Simulation summary

Mg diffusion along the Σ9 (221)[1-10] symmetric tilt grain boundary in fcc Rh | RPBE (remark: the same calculation in r2SCAN missed its lab check) | activation energy including any defect formation (along [1-10]): 1.83 eV | activation energy including any defect formation (along [11-4]): 2.33 eV | activation energy in the easiest direction minus the bulk's: -1.49 eV | activation energy in the easiest direction minus the bulk's, plus the segregation energy: -1.64 eV
B diffusion along the Σ9 (221)[1-10] symmetric tilt grain boundary in bcc Mo | r²SCAN (remark: this method missed its lab check) | activation energy including any defect formation (along [1-10]): 1.53 eV | activation energy including any defect formation (along [11-4]): 2.25 eV | activation energy in the easiest direction minus the bulk's: 0.24 eV | activation energy in the easiest direction minus the bulk's, plus the segregation energy: -2.70 eV
O diffusion along the Σ13 (431)[-111] symmetric tilt grain boundary in fcc Cu | r²SCAN (remark: this method missed its lab check) | activation energy including any defect formation (along [-111]): 0.62 eV | activation energy including any defect formation (along [2-57]): 1.02 eV | activation energy in the easiest direction minus the bulk's: 0.02 eV | activation energy in the easiest direction minus the bulk's, plus the segregation energy: -1.19 eV
O diffusion in bulk Ru | r2SCAN+rVV10 (remark: the same calculation in r2SCAN missed its lab check) | activation energy including any defect formation: 1.13 eV